Simulation summary

Compound	Space group	System	Method	Remark	Result
2H-WSe2	P63/mmc	O on Se's site next to a vacancy of Se, 2H polytype, at the measured lattice, charge 0, atom: Se with 3 W at 2.52 to 2.56 Å and 1 O at 3.21 Å, 3.2 Å from the defect	r²SCAN	-	Bader charge of Se (ground state) -0.53 e; change in the Bader charge of Se (from the perfect crystal) 0.02 e
InAs	F-43m	substitutional Se solute on the As site at a coherent (111) twin boundary, rotational twin, charge state +1	r²SCAN	-	Bader charge of Se (on the site nearest the fault plane) -0.88 e; distance from Se to its nearest atom (on the site nearest the fault plane) 2.761 Å; Bader charge of Se (far from the fault) -0.88 e; distance from Se to its nearest atom (far from the fault) 2.762 Å
ZnO	P6_3mc	selenium on an oxygen site at an I1-type (0001) stacking fault, defect charge of 0	r²SCAN	-	Bader charge of Se (on the site nearest the fault plane) -0.88 e; distance from Se to its nearest atom (on the site nearest the fault plane) 2.331 Å; Bader charge of Se (far from the fault) -0.88 e; distance from Se to its nearest atom (far from the fault) 2.331 Å; relaxation volume (far from the fault) 15.4 Å³
clean NiSi(010) (Pnma setting, b the shortest axis)	-	Se atom (bonded to Si and 2 Ni of the surface) of reacted H2Se (split into Se (on Ni and Si) and 2 × H (on Si)), coverage 0.89 × 10¹⁴ cm⁻²	r²SCAN on r²SCAN+rVV10 geometries	the thin slab distorts; the surface is metastable, as it has a lower form; other products may be lower	Bader charge of Se (ground state) -0.64 e; Bader charge of Se (with the core hole, counting its charge) -0.53 e; adsorbate's gain of Bader electrons with the core hole (which overstates the charge transfer) 0.90